Q: What does HISS give for a two-dimensional crystal of boron monoselenide (R3m) (2-layer stack)?
A: The electron affinity is 2.64 eV.

Q: What does SG4 give for a (010) slab of Ge5S2Se2Te (Cm) (thickness t = 3.9 Å)?
A: The electron affinity is 3.81 eV.

Q: What does DFT-PBEsol give for the (100) surface of Cs3Ag2Cl3Br2 (I4/mmm) (5.1 Å film)?
A: The electron affinity is 2.56 eV.

Q: What does DFT-PBEsol give for a (11-20) surface slab of ScTlGeCl6 (~10 Å thick, indexed on the ordered crystal's axes, outermost Cl replaced by F)?
A: The electron affinity is 3.41 eV.